Calculated properties

| Compound | Space group | Method | Bulk modulus B [GPa] |
|---|---|---|---|
| Hf3ZrO | Pm-3m | MACE-MPA-0 (machine-learned potential) | 124 |
| Ti3ReCo2 | P4/mmm | PBEsol | 208 |
| Y2ZnAl | P4/mmm | PBEsol | 68 |
| RhCu | P4/nmm | PBEsol | 215 |
| InAlPSb | Pm | PBEsol | 59 |
| Pd3Pt5Ag | Imm2 | PBEsol | 239 |
| YRu2AlSi | I4mm | PBEsol | 142 |
| Rh2Cu3Al3 | P-62m | PBEsol | 158 |